Task: estimate the r2SCAN+U result for CsCaUI6 in P-31c.
Answer: magnitude of m_s(U) with SOC 2.76 Bohr magnetons and net μ_spin (SOC) 2.90 μB per formula unit

Q: What does r2SCAN give for Mn₂TiSn in Fm3̄m?
A: The magnitude of m_s(Mn) with SOC is 3.47 Bohr magnetons, the magnitude of m_s(Ti) with SOC is 1.39 Bohr magnetons and the net μ_spin (SOC) is 5.14 μB per formula unit.

Q: What does r2SCAN+rVV10 give for CsCoUSe₃ in P2₁/m?
A: The magnitude of m_s(Co) with SOC is 2.06 Bohr magnetons and the magnitude of m_s(U) with SOC is 2.05 Bohr magnetons.

Task: estimate the r2SCAN+rVV10 result for IrSbXeF₁₂ in Cc.
Answer: magnitude of m_s(Ir) with SOC 0.80 Bohr magnetons

Q: What does r2SCAN give for K₃NpSi₂O₈ in C2/m?
A: The magnitude of m_s(Np) with SOC is 1.67 Bohr magnetons and the net μ_spin (SOC) is 1.88 μB per formula unit.

Q: What does r2SCAN give for Hf₃Co₂Ir in Cmmm?
A: The magnitude of m_s(Co) with SOC is 1.58 Bohr magnetons, the magnitude of m_s(Ir) with SOC is 0.27 Bohr magnetons and the net μ_spin (SOC) is 2.77 μB per formula unit.

Task: estimate the r2SCAN+rVV10 result for RbPuGeSe₄ in P1̄.
Answer: magnitude of m_s(Pu) with SOC 4.68 Bohr magnetons and net μ_spin (SOC) 4.85 μB per formula unit

Q: What does r2SCAN give for FeRh5Pt4 in P4/mmm?
A: The magnitude of m_s(Fe) with SOC is 3.22 Bohr magnetons.

Task: estimate the r2SCAN+U result for Li₂AgPuCl₆ in R3.
Answer: magnitude of m_s(Pu) with SOC 4.55 Bohr magnetons and net μ_spin (SOC) 4.85 μB per formula unit

Task: estimate the r2SCAN result for PdCrPaO₆ in P3̄1c.
Answer: magnitude of m_s(Cr) with SOC 2.30 Bohr magnetons

Task: estimate the r2SCAN+U result for Fr₃TiF₆ in Immm.
Answer: magnitude of m_s(Ti) with SOC 0.72 Bohr magnetons and net μ_spin (SOC) 1.00 μB per formula unit

Task: estimate the r2SCAN result for Ni₈Ir in I4/mmm.
Answer: magnitude of m_s(Ni) with SOC 0.86 Bohr magnetons, magnitude of m_s(Ir) with SOC 0.88 Bohr magnetons and net μ_spin (SOC) 7.24 μB per formula unit

Task: estimate the r2SCAN+U+rVV10 result for Hg₃MoTe₂F₆ in C2/m.
Answer: magnitude of m_s(Mo) with SOC 1.09 Bohr magnetons and net μ_spin (SOC) 2.00 μB per formula unit

Task: estimate the r2SCAN+rVV10 result for CsNiPaTe3 in P21/m.
Answer: magnitude of m_s(Ni) with SOC 0.09 Bohr magnetons, magnitude of m_s(Pa) with SOC 0.18 Bohr magnetons and net μ_spin (SOC) 0.11 μB per formula unit

Task: estimate the r2SCAN result for CrMn₆SnN₂ in P4/mmm.
Answer: magnitude of m_s(Cr) with SOC 2.44 Bohr magnetons and net μ_spin (SOC) 4.57 μB per formula unit

Task: estimate the r2SCAN+rVV10 result for K4La3NpTe8 in R-3m.
Answer: magnitude of m_s(Np) with SOC 3.72 Bohr magnetons and net μ_spin (SOC) 3.88 μB per formula unit

Task: estimate the r2SCAN result for Ba₈Y₄CuW₃O₂₄ in I4/mmm.
Answer: magnitude of m_s(Cu) with SOC 0.67 Bohr magnetons

Task: estimate the r2SCAN+rVV10 result for CuSnH₂F₈ in P1̄.
Answer: magnitude of m_s(Cu) with SOC 0.78 Bohr magnetons and net μ_spin (SOC) 1.00 μB per formula unit

Task: estimate the r2SCAN result for YTi₆Sn₄ in R3̄m.
Answer: magnitude of m_s(Ti) with SOC 0.87 Bohr magnetons and net μ_spin (SOC) 6.47 μB per formula unit

Q: What does r2SCAN give for Na₂ScPuS₄ in P2/m?
A: The magnitude of m_s(Pu) with SOC is 4.50 Bohr magnetons.

Task: estimate the r2SCAN+rVV10 result for TiSnTe₂ in R3̄m.
Answer: magnitude of m_s(Ti) with SOC 0.37 Bohr magnetons

Q: What does r2SCAN+rVV10 give for VAt2 in P-3m1?
A: The magnitude of m_s(V) with SOC is 2.73 Bohr magnetons.

Q: What does r2SCAN give for CuAuF₄ in I4/mcm?
A: The magnitude of m_s(Cu) with SOC is 0.30 Bohr magnetons and the magnitude of m_s(Au) with SOC is 0.19 Bohr magnetons.

Task: estimate the r2SCAN result for SrYbF₅ in C2/c.
Answer: magnitude of m_s(Yb) with SOC 0.89 Bohr magnetons and net μ_spin (SOC) 0.92 μB per formula unit